Within r²SCAN, PRhSe (space group No. 146) is found to have a ρ of 7.13 g/cm^3, an energy relative to the most stable decomposition products of 6 meV atom⁻¹ and an energy of cohesion of 4.54 eV atom⁻¹. Experiment gives PRhSe (pyrite type, P213) a density of 7.26 g/cm³ (298 K, ordered, X-ray density).

Within r²SCAN, Ge$_3$P$_3$Rh (space group No. 8) is found to have a ρ of 5.48 g/cm^3, an energy relative to the most stable decomposition products of 38 meV atom⁻¹ and an energy of cohesion of 4.23 eV atom⁻¹.

C14 Co$_3$Mo$_2$Si was studied in r²SCAN (remark: the magnetic order is undecided), where its net spin moment equals 0.11 μB per atom.

Cl$_3$CrRb (space group No. 221) was studied in GGA-PBE, where its maximum local magnetic moment equals 3.49 μ_B, its magnetisation μ$_{0M}$ equals 0.37 T, its magnitude of the spin polarization at the Fermi level equals 100 % and its min(E$_{non}$-FM) − E$_{FM}$ equals 75 meV per magnetic atom.

KTe$_2$Y (space group No. 166) was studied in DD-r²SCANH with spin-orbit coupling, where its calculated E$_{gap}$ equals 2.15 eV.

AlBrSe (space group No. 29) was studied in HSE06+D3, where its calculated smallest direct band-gap energy E$_g$,dir equals 4.60 eV, its ρ equals 3.77 g/cm^3 and its energy relative to the most stable decomposition products equals 12 meV atom⁻¹. Experimentally, AlBrSe (monoclinic, P21/m) has a density of 2.98 g/cm³.

Li$_2$MgO$_4$Ti (space group No. 7) was studied in r²SCAN, where its mean atomic volume equals 11.2 Å³ per atom.

EuNbO2N (space group Pmc21) was studied in r²SCAN, where its maximum local magnetic moment equals 6.58 μ_B, its magnetisation μ$_{0M}$ equals 0.00 T, its magnitude of the spin polarization at the Fermi level equals 0.0 % and its min(E$_{non}$-FM) − E$_{FM}$ equals -8 meV per magnetic atom.

LaO$_4$TiTl (space group No. 129) was studied in r²SCAN, where its ρ equals 6.89 g/cm^3, its energy relative to the most stable decomposition products equals 86 meV atom⁻¹ and its energy of cohesion equals 6.07 eV atom⁻¹.

KLiMoO$_4$ (space group No. 173) was studied in r²SCAN, where its formation energy from the elements equals -2.29 eV atom⁻¹.

BeF$_7$SiTl (space group No. 156) was studied in r²SCAN0, where its formation energy from the elements equals -3.21 eV atom⁻¹.

Within r²SCAN+U, F$_3$LiV (space group No. 36) is found to have a ρ of 3.40 g/cm^3 and an energy relative to the most stable decomposition products of 26 meV atom⁻¹.

Cu$_3$Li$_3$Mn$_7$P$_7$ (space group No. 8) was studied in r²SCAN, where its ρ equals 4.26 g/cm^3, its energy of cohesion equals 3.67 eV atom⁻¹ and its density of states at the Fermi level equals 0.208 per eV per atom.

CsMn$_2$Sb$_2$ (space group No. 164) was studied in r²SCAN, where its maximum local magnetic moment equals 4.12 μ_B, its magnetisation μ$_{0M}$ equals 0.00 T, its magnitude of the spin polarization at the Fermi level equals 0.0 % and its min(E$_{non}$-FM) − E$_{FM}$ equals -65 meV per magnetic atom.

Cd$_2$LuNbO$_6$ (space group No. 146) was studied in HSE, where its mean atomic volume equals 12.9 Å³ per atom.

Sc4FeOsTl2 (space group P4/mmm) (no spin) was studied in r²SCAN, where its ρ equals 8.94 g/cm^3, its energy of cohesion equals 4.44 eV atom⁻¹ and its density of states at the Fermi level equals 0.335 per eV per atom.